With r2SCAN with HSE06 band edges, we obtain for substitutional S on the O site in zinc oxide (ZnO) (F-43m, no. 216) (remark: further charges may be stable) a transition level above valence band (+2/0) of 0.03 eV and a transition level below conduction band (+2/0) of 2.37 eV. With r2SCAN with HSE06 band edges, we obtain for Ce on Mg's site in MgCN2 (R-3m) a transition level above valence band (+1/0) of 3.71 eV, a transition level below conduction band (+1/0) of 1.37 eV, a transition level above valence band (0/-1) of 3.73 eV and a transition level below conduction band (0/-1) of 1.35 eV. With r2SCAN, we obtain for interstitial Co in amorphous HfO2 (mean over sites) (remark: the same calculation in HSE06 failed its lab check; a learned potential made the glass) a transition level above valence band (+4/+3) of 0.04 eV and a transition level above valence band (+4/+2) of 0.40 eV. With r2SCAN with HSE06 band edges, we obtain for a Ca interstitial in calcium copper arsenide CaCuAs (P63/mmc, no. 194) (remark: further charges may be stable) a transition level above valence band (+2/+1) of 0.24 eV, a transition level below conduction band (+2/+1) of 0.28 eV, a transition level above valence band (+1/0) of 0.43 eV and a transition level below conduction band (+1/0) of 0.09 eV. With HSE06, we obtain for the As interstitial in silicon (Si) a transition level above valence band (+1/0) of 0.48 eV, a transition level below conduction band (+1/0) of 0.67 eV, a transition level above valence band (0/-1) of 0.87 eV and a transition level below conduction band (0/-1) of 0.28 eV. With PBE0, we obtain for an Al vacancy defect in rhombohedral lanthanum aluminate (R-3c, no. 167) a transition level above valence band (0/-3) of 1.48 eV. Calculations on interstitial Ge in Cu2GeS3 (Imm2) with HSE06 (remark: further charges may be stable) yield a transition level above valence band (+2/0) of 0.09 eV and a transition level below conduction band (+2/0) of 0.56 eV. With DD-RSH-CAM, we obtain for a Li vacancy defect in alpha-LiAlSi2O6 (remark: further charges may be stable) a transition level above valence band (+1/0) of 2.21 eV and a transition level below conduction band (+1/0) of 7.76 eV.